Calculated properties

a-Al₂O₃ slab with 7.2 surface OH per nm², reaction Mo(cht)(CO)3 → Mo(cht)(CO)2* + CO (Mo(cht)(CO)3 = tricarbonyl(cycloheptatriene)molybdenum) at a full inhibitor layer of aniline (bound by aniline + OH* → C6H6N* + H2O; 4.5 per nm²), 1.11 nm² cell; r2SCAN+rVV10 (remark: not checked against measurements; a structure isn't fully relaxed; from a constrained structure, not a true saddle; one patch of a glass that a learned potential made; other bonds change too; the slab has a lower form); E_TS relative to the separated reactants 7.84 eV; ΔE‡ (from the adsorbed state) 8.43 eV; transition-state destabilization by the inhibitor (positive if raised), inhibited minus uninhibited surface at their respective best sites 7.64 eV
amorphous SiO2 with 4.1 OH per nm², reaction O-[C3H9Si]* + Ru(acac)2(CO)2 → O-Ru(acac)(CO)2* + [C3H9Si]acac (Ru(acac)2(CO)2 = bis(acetylacetonato)dicarbonylruthenium) at a full inhibitor layer of (dimethylamino)trimethylsilane (bound by SiMe3(NMe2) + H* → SiC3H9* + C2H7N; 2.8 per nm²), 1.45 nm² cell; HSE06-D3(BJ)//r2SCAN+rVV10 (remark: not checked against measurements; from a constrained structure, not a true saddle; one patch of a glass that a learned potential made; the slab has a lower form); E_TS relative to the separated reactants 3.24 eV; ΔE‡ (from the adsorbed state) 4.14 eV
bare Mo(110), reaction Mo(CO)6 → Mo(CO)6* (between the inhibitors) at a full inhibitor layer of trimethylamine (bound by NMe3 → C3H8N* + ½ H2; 3.3 per nm²), 1.54 nm² cell; rev-vdW-DF2//r2SCAN+rVV10 (remark: not checked against measurements; the top may be a constrained point on the way into the layer); E_TS relative to the separated reactants -0.05 eV
hydrogenated silicon nitride glass (SiN:H, H atomic fraction 20%) represented by Si₄₄N₆₂H₂₆, reaction Si-H + H2O → Si-OH + H2 of one molecule with one Si-H bond, at one 1.48 Å bond picked for a low product, with the attacked Si bonded to 1 H and 3 N, and the leaving H to 1 Si; r2SCAN on r2SCAN+rVV10 geometries (remark: barely checked against measurements; the glass is a bond-switching model; probably about 0.2 eV too low, to judge by coupled cluster on molecules); saddle-point energy (isolated molecule + pristine glass taken as zero) 1.44 eV; E_a (from the molecule's lowest state next to the bond) 1.94 eV
wurtzite CoO(0001) with 5.7 bridging OH per nm² (a model of native cobalt oxide), reaction HfCl4 → HfCl3* + Cl* at a full inhibitor layer of aniline (bound by aniline + OH* → C6H6N* + H2O; 3.6 per nm²), 1.40 nm² cell; HSE06-D3(BJ)//r2SCAN+rVV10 (remark: not checked against measurements; from a constrained structure, not a true saddle; the constraint may raise the top); E_TS relative to the separated reactants -2.50 eV; ΔE‡ (from the adsorbed state) 0.18 eV; transition-state destabilization by the inhibitor (positive if raised), inhibited minus uninhibited surface at their respective best sites 0.47 eV
bare (110) face of tungsten, reaction Hf(NMe2)4 → C8H23HfN4* + H* (by C-H scission; Hf(NMe2)4 = tetrakis(dimethylamido)hafnium) at a full inhibitor layer of isopropanol (bound by iPrOH → C3H7O* + ½ H2; 4.0 per nm²), less one molecule per cell,, 1.48 nm² cell; optB88-vdW//r2SCAN+rVV10 (remark: not checked against measurements; from a constrained structure, not a true saddle); E_TS relative to the separated reactants 0.19 eV; ΔE‡ (from the adsorbed state) 1.06 eV; transition-state destabilization by the inhibitor (positive if raised), inhibited minus uninhibited surface at their respective best sites 3.11 eV
hydroxylated monoclinic ZrO2(-111), with 4.5 bridging OH per nm², reaction O-H* + butanal → O-(butanal·H)*, 1.33 nm² cell; HSE06-D3(BJ)//r2SCAN+rVV10 (remark: r2SCAN+rVV10 missed its lab check on barriers); E_TS relative to the separated reactants -0.68 eV
Cu2O(100) with 5.6 bridging OH per nm² (a model of copper's native oxide), reaction [C2H3O2]* + MoCl5 → Cl* + [C2H3O2]MoCl4* at a full inhibitor layer of acetic acid (bound by AcOH + OH* → C2H3O2* + H2O; 5.6 per nm²), 1.43 nm² cell; HSE06-D3(BJ)//r2SCAN+rVV10 (remark: not checked against measurements; its electronic state is in doubt; the top may be a constrained point on the way into the layer); E_TS relative to the separated reactants -0.07 eV
bare (0001) face of ruthenium, reaction [CHO2]* + Ru(tmm)(CO)3 → [CHO2]Ru(tmm)(CO)2* + CO (Ru(tmm)(CO)3 = tricarbonyl(trimethylenemethane)ruthenium) at a full inhibitor layer of HCOOH (bound by HCOOH → CHO2* + ½ H2; 7.6 per nm²), less one molecule per cell,, 1.57 nm² cell; rev-vdW-DF2//r2SCAN+rVV10 (remark: not checked against measurements; from a constrained structure, not a true saddle); E_TS relative to the separated reactants 2.10 eV; ΔE‡ (from the adsorbed state) 2.64 eV
a-SiCN:H with 21 at.% H (modeled as Si₄₆N₃₂C₂₆H₂₈), reaction Si-N + H2O → Si-OH + H-N of one molecule with one Si-N bond, at one 1.81 Å bond picked as typical, with the attacked Si bonded to 3 N and 1 C, and the leaving N to 3 Si at angles of 113° and 121° to the bond; PBE0-D3(BJ) on r2SCAN+rVV10 geometries (remark: barely checked against measurements; the glass is a bond-switching model; other bonds change too; this glass's gap and easiest reactions may be those of defects; probably about 0.2 eV too low, to judge by coupled cluster on molecules; the highest of 2 saddles); saddle-point energy (isolated molecule + pristine glass taken as zero) 1.54 eV; E_a (from the molecule's lowest state next to the bond) 1.93 eV
amorphous Si₃N₄ film surface with NH₂ and NH site densities of 4.3 and 4.3 nm⁻², respectively, reaction N-H* + Ru(EtCp)(dmpd) → N-Ru(dmpd)* + EtCpH (Ru(EtCp)(dmpd) = (2,4-dimethylpentadienyl)(ethylcyclopentadienyl)ruthenium) at a full inhibitor layer of acetylacetone (enol) (bound by Hacac + NH2* → C5H7O2* + NH3; 3.4 per nm²), less one molecule per cell,, 1.16 nm² cell; optB88-vdW//r2SCAN+rVV10 (remark: not checked against measurements; a spectator ligand has slipped on or left its metal; its edge-sharing tetrahedra may be unusually reactive; one patch of a glass that a learned potential made; the slab has a lower form); E_TS relative to the separated reactants 2.22 eV; transition-state destabilization by the inhibitor (positive if raised), inhibited minus uninhibited surface at their respective best sites 1.39 eV; ΔE_r for forming the adsorbed products from the non-interacting reactants 1.47 eV
a-HfO₂ slab with 6.7 surface OH per nm², reaction [C4H9O3P]H* + HfCl4 → [C4H9O3P]HfCl3* + HCl at a full inhibitor layer of butylphosphonic acid (bound by BuPO3H2 + OH* → PC4H10O3* + H2O; 3.3 per nm²), less one molecule per cell,, 1.19 nm² cell; ωB97M-V//r2SCAN+rVV10 (remark: not checked against measurements; one patch of a glass that a learned potential made; the reference layer relaxed to a lower form); E_TS relative to the separated reactants -1.10 eV; ΔE‡ (from the adsorbed state) 0.99 eV; ΔE_r for forming the adsorbed products from the non-interacting reactants -1.43 eV; overall energy change of reaction from isolated reactants to isolated products -1.26 eV
amorphous SiOₓ with x = 1.5 (modelled as Si44O66), reaction Si-O + HF → Si-F + H-O of one molecule with one Si-O bond, at one 1.66 Å bond picked for a low transition state, with the attacked Si bonded to 3 O and 1 Si, and the leaving O to 2 Si at an angle of 121° to the bond; rev-vdW-DF2 on r2SCAN+rVV10 geometries (remark: barely checked against measurements; the glass is a bond-switching model; probably about 0.2 eV too low, to judge by coupled cluster on molecules; the highest of 2 saddles); saddle-point energy (isolated molecule + pristine glass taken as zero) 0.27 eV; E_a (from the molecule's lowest state next to the bond) 0.71 eV
OH-functionalized 4H-SiC(0001) with one group on each top-layer Si atom, reaction O-H* + MoF6 → O-MoF5* + HF, 0.98 nm² cell; HSE06-D3(BJ)//r2SCAN+rVV10 (remark: r2SCAN+rVV10 missed its lab check on barriers; a higher saddle may lie on the way; on the hexagonally stacked one of this polytype's two terraces); E_TS relative to the separated reactants -0.09 eV
bare (111) face of copper, reaction CoCp2 → Co(C5H5)* + C5H5* (CoCp2 = bis(cyclopentadienyl)cobalt) at a full inhibitor layer of acetylacetone (enol) (bound by Hacac → C5H7O2* + ½ H2; 2.7 per nm²), 1.48 nm² cell; optB88-vdW//r2SCAN+rVV10 (remark: not checked against measurements; a spectator ligand has slipped on or left its metal; from a constrained structure, not a true saddle; the inhibitors move aside, over an unknown barrier); E_TS relative to the separated reactants 0.98 eV; ΔE‡ (from the adsorbed state) 1.89 eV; transition-state destabilization by the inhibitor (positive if raised), inhibited minus uninhibited surface at their respective best sites 0.36 eV
pristine TiN(100), reaction Ru(EtCp)2 → C14H17Ru* + H* (by C-H scission, on the surface's metal atoms; Ru(EtCp)2 = bis(ethylcyclopentadienyl)ruthenium) at a full inhibitor layer of butanal (bound by butanal → C4H7O* + ½ H2; 5.6 per nm²), less one molecule per cell,, 1.78 nm² cell; r2SCAN+rVV10 (remark: not checked against measurements; a higher saddle may lie on the way; an unconfirmed saddle); E_TS relative to the separated reactants 1.58 eV; ΔE‡ (from the adsorbed state) 2.27 eV; transition-state destabilization by the inhibitor (positive if raised), inhibited minus uninhibited surface at their respective best sites 1.26 eV
organosilicate glass (SiCOH) with CH2 as a quarter of its bridges (modelled as Si32C16O48H32), reaction Si-O + HCl → Si-Cl + H-O of one molecule with one Si-O bond, at one 1.63 Å bond picked for a low product, with the attacked Si bonded to 3 O and 1 C, and the leaving O to 2 Si at an angle of 148° to the bond; r2SCAN+rVV10 (remark: barely checked against measurements; the glass is a bond-switching model; probably about 0.2 eV too low, to judge by coupled cluster on molecules); saddle-point energy (isolated molecule + pristine glass taken as zero) 1.47 eV; E_a (from the molecule's lowest state next to the bond) 1.64 eV
silicon (100)-(2×1) with a single chlorine on each dimer atom, etch step (*Ge)2SiCl2 + Cl(g) → (*Ge)SiCl3 + *Ge• (Cl• breaking the Si-Ge back bond, from the Si side; once the site has reacted with 1 Cl2; Ge in place of two of the site's Si neighbours), 1.18 nm² cell; RPBE//r2SCAN+rVV10 (remark: r2SCAN+rVV10 missed its lab check on barriers; includes the strain of a crowded layer; semilocal DFT tends to lower or remove radicals' barriers; the path was followed in a higher electronic state; the saddle may be that of another motion; without the halogen atom's spin-orbit coupling); transition state energy with respect to the separated reactants 0.04 eV
glassy CaMgSi₂O₆, reaction Mg-O + H2O → Mg-OH + H-O of one molecule with one Mg-O bond, at one 1.97 Å bond picked as typical, with the attacked Mg bonded to 6 O, and the leaving O to 1 Si, 1 Mg and 1 Ca at angles of 101° and 129° to the bond; r2SCAN on r2SCAN+rVV10 geometries (remark: barely checked against measurements; a learned potential made the glass; other bonds change too; probably about 0.2 eV too low, to judge by coupled cluster on molecules; the search is unsure in glasses with a metal; the attacked bond doesn't fully break); saddle-point energy (isolated molecule + pristine glass taken as zero) 0.49 eV
a-SiCN:H with 39 at.% H (modeled as Si₃₆N₂₂C₂₈H₅₄), reaction Si-CH3 + CH3OH → Si-OCH3 + CH4 of one molecule with one Si-CH3 bond, at one 1.87 Å bond picked as typical, with the attacked Si bonded to 1 N and 3 C, and the leaving C to 3 H and 1 Si at angles of 111°, 111° and 112° to the bond; rev-vdW-DF2 on r2SCAN+rVV10 geometries (remark: barely checked against measurements; the glass is a bond-switching model; probably about 0.2 eV too low, to judge by coupled cluster on molecules); saddle-point energy (isolated molecule + pristine glass taken as zero) 1.71 eV; E_a (from the molecule's lowest state next to the bond) 2.25 eV
bare TiSi₂(001) in the C54 phase, reaction MoO2Cl2 → MoO2Cl* + Cl* at a full inhibitor layer of butanal (bound by butanal → C4H7O* + H*; 3.8 per nm²), less one molecule per cell,, 1.57 nm² cell; r2SCAN+rVV10 (remark: not checked against measurements; an unconfirmed saddle; the inhibitors move aside, over an unknown barrier; the slab has a lower form); E_TS relative to the separated reactants -2.42 eV; ΔE‡ (from the adsorbed state) 0.95 eV
a-Ta₂O₅ slab with 4.7 surface OH per nm², reaction [C2H3O2]H* + Hf(NMe2)4 → [C2H3O2]Hf(NMe2)3* + HNMe2 (Hf(NMe2)4 = tetrakis(dimethylamido)hafnium) at a full inhibitor layer of acetic acid (bound by AcOH + OH* → C2H3O2* + H2O; 3.9 per nm²), less one molecule per cell,, 1.27 nm² cell; HSE06-D3(BJ)//r2SCAN+rVV10 (remark: not checked against measurements; one patch of a glass that a learned potential made; the slab has a lower form); E_TS relative to the separated reactants -1.25 eV; ΔE‡ (from the adsorbed state) 0.27 eV; ΔE_r for forming the adsorbed products from the non-interacting reactants -2.90 eV; overall energy change of reaction from isolated reactants to isolated products -2.22 eV
amorphous WO₃ with 4.1 OH/nm² (model of the native oxide on W), reaction Mo(C6H6)2 → C12H11Mo* + H* (by C-H scission), 1.46 nm² cell; rev-vdW-DF2//r2SCAN+rVV10 (remark: r2SCAN+rVV10 missed its lab check on barriers; a higher saddle may lie on the way; a lower path may exist; a structure isn't fully relaxed; one patch of a glass that a learned potential made; the path was followed in a higher electronic state); E_TS relative to the separated reactants 0.35 eV
amorphous Zr2Al2O7, reaction Zr-O + H2O → Zr-OH + H-O of one molecule with one Zr-O bond, at one 2.06 Å bond picked as typical, with the attacked Zr bonded to 8 O, and the leaving O to 3 Zr at angles of 111° and 121° to the bond; r2SCAN on r2SCAN+rVV10 geometries (remark: barely checked against measurements; a learned potential made the glass; other bonds change too; probably about 0.2 eV too low, to judge by coupled cluster on molecules; the search is unsure in glasses with a metal; the highest of 2 saddles; the attacked bond doesn't fully break; a higher saddle may lie on the way); saddle-point energy (isolated molecule + pristine glass taken as zero) 2.19 eV
glassy TiO₂, reaction Ti-O + H2 → Ti-H + H-O of one molecule with one Ti-O bond, mean over 3 typical bonds; rev-vdW-DF2 on r2SCAN+rVV10 geometries (remark: barely checked against measurements; a learned potential made the glass; probably about 0.2 eV too low, to judge by coupled cluster on molecules; the search is unsure in glasses with a metal; reducing the cations instead may be far more favourable; at some sites the attacked bond doesn't fully break; at some sites it includes a lasting rearrangement of the glass); saddle-point energy (isolated molecule + pristine glass taken as zero) 2.12 eV
Si₀.₅Ge₀.₅(100)-(2×1) with the dangling bond of each dimer atom saturated by one Cl, reaction Cl* + Ge2H6 → H* + GeH2(GeH3)Cl, 1.22 nm² cell; optB88-vdW//r2SCAN+rVV10 (remark: r2SCAN+rVV10 missed its lab check on barriers; a lower path may exist; one random arrangement of the alloy); E_TS relative to the separated reactants 0.92 eV